{"compound": "Ag₂ZnGeTe₄", "space_group": "#82", "system": "germanium-site vanadium, 1 in 4", "method": "BEEF-vdW", "net spin moment of the cell [μB]": 1.001, "largest spin moment on one atom [μB]": 1.442}
{"compound": "InGa₄NAs₄", "space_group": "#8", "system": "neutral arsenic-on-gallium antisite (As(Ga)) (site 4 of 4), 30-atom cell", "method": "DFT (PBEsol)", "remark": "doubtful: the k-mesh, or the interpolation on it, may be too coarse", "net spin moment of the cell [μB]": 0.218, "largest spin moment on one atom [μB]": 0.021}
{"compound": "In₂Al₄P₅As", "space_group": "#156", "system": "indium-site tin (Sn(In)) (site 1 of 2), 12.5% Sn", "method": "r2SCAN+rVV10", "remark": "doubtful: the moment doesn't fit the electron count, so bands are partly filled on this k-mesh", "net spin moment of the cell [μB]": 0.556, "largest spin moment on one atom [μB]": 0.074}
{"compound": "Sc₂MnTeO₈", "space_group": "#65", "system": "neutral oxygen-site vacancy (V(O)) (next to 1 Mn and 2 Sc), 24-atom cell", "method": "AK13", "net spin moment of the cell [μB]": 8, "largest spin moment on one atom [μB]": 3.779}
{"compound": "Ba2LaRuO6", "space_group": "P-1", "system": "N substituting for O (site 3 of 3), 1 in 24", "method": "r2SCAN+D3(BJ)-ATM", "remark": "not the ground state", "net spin moment of the cell [μB]": 9, "largest spin moment on one atom [μB]": 1.801}
{"compound": "HgZn₃Se₂Te₂", "space_group": "#156", "system": "zinc-site indium (In(Zn)) (next to 4 Se), 1 in 12", "method": "r2SCAN meta-GGA", "remark": "doubtful: the moment doesn't fit the electron count, so bands are partly filled on this k-mesh", "net spin moment of the cell [μB]": 0.667, "largest spin moment on one atom [μB]": 0.164}
{"compound": "GaInO₄Zn", "space_group": "R3m, rhombohedral", "system": "erbium substitutional on indium, 1 out of 4", "method": "LDA+U+SOC", "remark": "doubtful", "net spin moment of the cell [μB]": 2.85, "largest spin moment on one atom [μB]": 2.813, "largest orbital moment on one atom, in size [μB]": 4.802}
{"compound": "NaVO₂F₂", "space_group": "#4", "system": "sodium-site lead (Pb(Na)), 1 in 4", "method": "DD-RSH-CAM", "net spin moment of the cell [μB]": 1, "largest spin moment on one atom [μB]": 0.497}
{"compound": "La2ZnPtO6", "space_group": "R-3", "system": "neutral La vacancy, 30-atom cell", "method": "r2SCAN meta-GGA", "net spin moment of the cell [μB]": 3, "largest spin moment on one atom [μB]": 0.542}
{"compound": "zinc-blende AlP", "space_group": "F-43m", "system": "Pd substituting for Al, 1 in 27", "method": "DFT-LDA", "remark": "doubtful", "net spin moment of the cell [μB]": 0.155, "largest spin moment on one atom [μB]": 0.042}
{"compound": "In₃GaAl₃P₇ (indium gallium aluminum phosphide)", "space_group": "#8", "system": "neutral phosphorus-site vacancy (V(P)) (site 7 of 7), 42-atom cell", "method": "DD-r2SCANH", "remark": "doubtful", "net spin moment of the cell [μB]": 0.500, "largest spin moment on one atom [μB]": 0.040}
{"compound": "orthorhombic YInO₃", "system": "indium-site mercury (Hg(In)), 1 in 8", "method": "r2SCAN+D3(BJ)", "net spin moment of the cell [μB]": 1, "largest spin moment on one atom [μB]": 0.251}
{"compound": "hexagonal GeSb₄Te₇", "system": "antimony-site palladium (Pd(Sb)) (site 2 of 2), 1 in 16", "method": "DFT (PBEsol)", "remark": "doubtful", "net spin moment of the cell [μB]": 0.000, "largest spin moment on one atom [μB]": 0.000}
{"compound": "MgMnBi₂S₄Br₂", "space_group": "#12", "system": "neutral bromine-on-sulfur antisite (Br(S)) (3-fold site), 30-atom cell", "method": "DFT (PBEsol)", "remark": "not the ground state", "net spin moment of the cell [μB]": 14.01, "largest spin moment on one atom [μB]": 4.131}
{"compound": "thortveitite-type Sc₂Si₂O₇", "system": "silicon-site iridium (Ir(Si)), 1 in 8", "method": "mBEEF", "net spin moment of the cell [μB]": 1, "largest spin moment on one atom [μB]": 0.614}
{"compound": "Mg₂Rh₅NiB₂ (magnesium rhodium nickel boride)", "space_group": "#127", "system": "neutral magnesium-site vacancy (V(Mg)), 40-atom cell", "method": "HSE06 hybrid DFT", "remark": "doubtful", "net spin moment of the cell [μB]": 5.823, "largest spin moment on one atom [μB]": 1.321}